First-principles data

formula  space group  system  functional  remark  result
zinc-blende GaSb  F-43m  interstitial W  r2SCAN+rVV10 with HSE06 band edges  a lower state may be missing; a further charge may be stable  lowest thermodynamically stable charge state 0.00 e
TaCl<sub>5</sub> on β-Si<sub>3</sub>N<sub>4</sub>(0001) (6.0 F/nm², 6.0 NH/nm²)  -  molecularly adsorbed at 0.67 per nm²  rev-vdW-DF2//r2SCAN+rVV10  not checked against measurements  ΔE<sub>ads</sub> (negative means binding) -0.56 eV
surface reaction Co(CH<sub>3</sub>C(O)CHC(CH<sub>2</sub>)O)_ads → Co_ads + CH<sub>3</sub>C(O)CHC(CH<sub>2</sub>)O_ads on Co/Si-terminated CoSi(100)  -  -  rev-vdW-DF2  DFT didn't follow the whole path  Co-O separation at the saddle point for the dissociating bond 2.04 Å; TS imaginary mode frequency with a frozen slab (absolute value) 99 cm⁻¹; net Bader charge of the adsorbate at the transition state -0.92 e; zero-point energy contribution to the forward activation barrier -0.05 eV
wurtzite BeO  #186  Zn<sub>Be</sub> defect, 1×10²⁰ cm⁻³ of defects in the -2 charge state, neglecting phonon-carrier scattering  HSE06 (partly with r2SCAN force constants) + T-matrix and Boltzmann transport  the same calculation in r2SCAN missed its lab check on dopants that give free carriers  mode-averaged phonon scattering rate at 3 THz due solely to defect-induced mass disorder 3.0 ns⁻¹; mode-averaged phonon scattering rate at 4 THz due solely to defect-induced mass disorder 16 ns⁻¹; mode-averaged phonon scattering rate at 6 THz due solely to defect-induced mass disorder 340 ns⁻¹; mode-averaged phonon scattering rate at 8 THz due solely to defect-induced mass disorder 120 ns⁻¹; mode-averaged phonon scattering rate at 12 THz due solely to defect-induced mass disorder 52 ns⁻¹; mode-averaged phonon scattering rate at 16 THz due solely to defect-induced mass disorder 74 ns⁻¹
wurtzite AlN containing 16.7 at.% yttrium relative to total cations  -  (0001) film, -3% biaxial strain, one Al<sub>40</sub>Y<sub>8</sub>N<sub>48</sub> SQS  r2SCAN+rVV10  -  mean atomic charge of Al from Bader analysis 2.49 e; mean atomic charge of Y from Bader analysis 1.95 e; mean atomic charge of N from Bader analysis -2.40 e
In-Ga-Zn oxide (amorphous, 2:1:1 metal atomic ratio)  -  In atom (bonded to 5 O at 2.04 to 2.23 Å), pristine structure from quench run 1  HSE06 on r2SCAN geometries  such values missed their lab check, which had only other elements; a learned potential made the glass  C_Q(¹¹⁵In) 182 MHz
gaseous Ti(SiCl3)Cl2  -  name: dichloro(trichlorosilyl)titanium  ωB97M-V//ωB97X-D3(BJ)  not checked against measurements  AEA 2.49 eV
the reaction CH3CHC(O)CHC* → CH2CHC(O)CHC* + H* on Ru(0001)  -  -  harmonic transition-state theory on optB88-vdW//rev-vdW-DF2  the same calculation in rev-vdW-DF2 missed its lab check on barriers  log10 k<sub>fwd</sub> (s⁻¹) at 200 °C 8.6; log10 k<sub>fwd</sub> (s⁻¹) at 300 °C 9.3; log10 k<sub>fwd</sub> (s⁻¹) at 400 °C 9.8; log10 of the reverse rate constant in s⁻¹ at 300 °C, per site at unit coverages 5.7
second transition state in the aqueous oxidation of the Ge-Ge bond of GeH(GeH3)(OH)-GeH3 (a cluster model of germanium) by peracetic acid  -  3 further explicit waters, etchant at 1 mol/L, multistep oxidation; at this point: 2 H transfers  ωB97M-V/SMD//B3LYP-D4  -  Wiberg bond index (WBI) for the Ge-Ge bond to the departing group 0.96; IAO charge on the central Ge atom 0.56 e; charge of the departing Ge atom in the intrinsic atomic orbital basis 0.26 e
alpha-Al2O3  R-3c  Mg on Al's site, charge 0, spin 1/2, about C1 symmetry, nucleus: O with 3 Al at 1.84 to 1.91 Å and 1 Mg at 2.10 Å, 2.68 Å from the atom with the most spin  HSE  -  p-orbital spin population in the atom's PAW sphere 0.022 electrons
gaseous Ta(NH2)3  -  name: triamidotantalum  ωB97M-V without VV10//ωB97X-D3(BJ)  -  permanent electric dipole moment 0.17 D
interstitial Mo impurity in hydrogenated silicon nitride dielectric (amorphous SiN:H, [H] = 20 at.%)  -  mean of per-cell minimum-energy sites  PBEsol on r2SCAN geometries  not checked against measurements; the glass is a bond-switching model; the guest binds to a flaw of the glass in some cells; charge or spin leaves the guest in some cells; inside a band  (4+/3+) transition level above the valence band -0.44 eV
a free-standing (010) film of 2 cation layers cut from polar orthorhombic (Pca21) HfO2  -  polar axis c, bare  r2SCAN+rVV10  not checked against measurements; the k-mesh can miss a band edge  electron affinity measured from the bulk E<sub>C</sub> to the mean of the two surface vacuum levels 2.50 eV
wurtzite GaN containing 20.8 at.% scandium relative to total cations  -  fully relaxed, single Ga<sub>38</sub>Sc<sub>10</sub>N<sub>48</sub> SQS, single domain  r²SCAN  the same calculation in r2SCAN+rVV10 missed its lab check  piezoelectric coefficient d<sub>33</sub> 6.3 pm/V; piezoelectric coefficient d<sub>31</sub> -2.7 pm/V; piezoelectric coefficient d<sub>15</sub> -3.2 pm/V; d<sub>33,f</sub> with in-plane substrate clamping, along c 4.25 pm/V
alpha-quartz SiO<sub>2</sub>  #154  Mg<sub>Si</sub>-N<sub>O</sub> pair, charge -1, spin 1, about C1 symmetry, nucleus: O with 1 Si at 1.56 Å and 1 Mg at 1.86 Å, 2.85 Å from the atom with the most spin  r2SCAN on HSE06 geometries  -  ¹⁷O NQCC -2.22 MHz; net unpaired spin inside the atomic Voronoi polyhedron 0.054 electrons
acetylacetone (enol) adsorbed on Ge(100)-(2×1), with one H on each dimer atom  -  molecularly adsorbed at 0.78 per nm²  r2SCAN+rVV10  -  adsorption-induced deformation energy of the surface 0.04 eV; adsorbate distortion energy 0.01 eV; interaction energy of the deformed adsorbate and surface -0.51 eV; E<sub>c</sub>^nl contribution to E<sub>ads</sub> -0.39 eV